Simulation summary

Calculations on Sc4Ni2ZnGa [R-3m] with optPBE-vdW yield an average DOS within approximately ±0.4 eV of the Fermi level of 0.772 states/eV per atom.

Calculations on Zn₃GeSb₄ [I-42m] with PBEsol yield an average DOS within approximately ±0.4 eV of the Fermi level of 0.459 states/eV per atom.

Calculations on Al₂CdZnCu₄Te₈ [Amm2] with BLYP yield an average DOS within approximately ±0.4 eV of the Fermi level of 0.472 states/eV per atom.

With HSE06, we obtain for substitutional indium on the aluminum site in Al₂Zn₂Y [I4/mmm] (10% In) an average DOS within approximately ±0.4 eV of the Fermi level of 0.222 states/eV per atom.

With OFR2, we obtain for a neutral missing tantalum atom (site 2 of 2) in WTa₂Se₂Te₄ [P3m1] (36-atom cell) (remark: doubtful: the cells may differ in a second way, such as a distortion that only some of them made, so their differences needn't come from the stated change) an average DOS within approximately ±0.4 eV of the Fermi level of 0.440 states/eV per atom.

Calculations on Ti2MnRh2AuAlGa [I212121] with r²SCAN yield an average DOS within approximately ±0.4 eV of the Fermi level of 0.380 states/eV per atom and a mixing enthalpy with respect to P-4m2 Ti₂MnRh₂AuGa₂ and P-4m2 Ti₂MnRh₂AuAl₂ of -0.674 meV atom⁻¹.

With HSE06, we obtain for substitutional carbon on the nitrogen site (site 6 of 7) in TiZr₅HfN₇ [Cm] (1 in 21) an average DOS within approximately ±0.4 eV of the Fermi level of 0.277 states/eV per atom.

With PBEsol, we obtain for a neutral indium-on-yttrium antisite (next to 2 In and 4 Se) in InY₅Se₄ [I4/m] (30-atom cell) an average DOS within approximately ±0.4 eV of the Fermi level of 0.377 states/eV per atom.

With rVV10, we obtain for a neutral selenium-on-sulfur antisite (site 1 of 3) in Hf₄S₃Se₃Te₂ [P1] (24-atom cell) (remark: doubtful: it relaxed to a cell whose proportions differ from the given one's by over 8%) an average DOS within approximately ±0.4 eV of the Fermi level of 0.193 states/eV per atom.

Calculations on a neutral Au-on-Pd antisite in Pd6AuIn8 [R-3] (30-atom cell) with WC yield an average DOS within approximately ±0.4 eV of the Fermi level of 0.337 states/eV per atom.

Calculations on O substituting for N (site 2 of 4) in HfZr6N7 [I4/mmm] (14.3% O) with PBEsol yield an average DOS within approximately ±0.4 eV of the Fermi level of 0.341 states/eV per atom.

Calculations on AuIr₂La₂ [P2/m] with HSE06 yield an average DOS within approximately ±0.4 eV of the Fermi level of 0.461 states/eV per atom.

Calculations on Bi substituting for Pd in TaPd [P4/nmm] (1 in 16) with r²SCAN+SOC yield an average DOS within approximately ±0.4 eV of the Fermi level of 0.638 states/eV per atom.

Calculations on substitutional titanium on the hafnium site in NbHf₂C₃ [P-3m1] (1 in 8) with TM yield an average DOS within approximately ±0.4 eV of the Fermi level of 0.251 states/eV per atom.

Calculations on the neutral tantalum self-interstitial in Ta₂Hf₂Se₇Te [Pm] (24-atom cell) with HSE06+D3(BJ) yield an average DOS within approximately ±0.4 eV of the Fermi level of 0.226 states/eV per atom.

With TM, we obtain for CuSr₂O₃ [Immm] an average DOS within approximately ±0.4 eV of the Fermi level of 0.139 states/eV per atom.

Calculations on Mn substituting for V in paramontroseite VO2 [Pnma] (12.5% Mn) with PBEsol yield an average DOS within approximately ±0.4 eV of the Fermi level of 0.519 states/eV per atom, a spin polarization near the Fermi level of 68.62 %, a cell spin magnetic moment of 9.999 μ_B and a largest local spin magnetic moment μ_spin of 2.860 μ_B.

Calculations on substitutional fluorine on the nitrogen site in Pd₂Ca₄N [I4/mmm] (1 in 5) with HSE06 yield an average DOS within approximately ±0.4 eV of the Fermi level of 0.395 states/eV per atom.

With r²SCAN+rVV10, we obtain for a neutral missing palladium atom (next to 4 Mg, 6 Pd and 4 Sc) in Pd₃Sc₂Mg [P4/mmm] (24-atom cell) an average DOS within approximately ±0.4 eV of the Fermi level of 0.527 states/eV per atom.

With r²SCAN+SOC, we obtain for neutral interstitial hydrogen in CuPdHf₄ [P4/mmm] (54-atom cell) an average DOS within approximately ±0.4 eV of the Fermi level of 0.618 states/eV per atom.

Calculations on Au₄Y₂MgCa [R-3m] with vdW-DF2 yield an average DOS within approximately ±0.4 eV of the Fermi level of 0.572 states/eV per atom.

With HISS, we obtain for a neutral Hf vacancy (site 1 of 2) in Hf4MoC3N2 [R-3m] (30-atom cell) an average DOS within approximately ±0.4 eV of the Fermi level of 0.162 states/eV per atom.

Calculations on a neutral Ba interstitial in BaAu2GeSn [P4/nmm] (30-atom cell) with r²SCAN+D3(BJ)-ATM yield an average DOS within approximately ±0.4 eV of the Fermi level of 0.367 states/eV per atom.

With PBEsol, we obtain for substitutional gold on the vanadium site in Co₃V [Pm-3m] (1 in 8) an average DOS within approximately ±0.4 eV of the Fermi level of 1.237 states/eV per atom.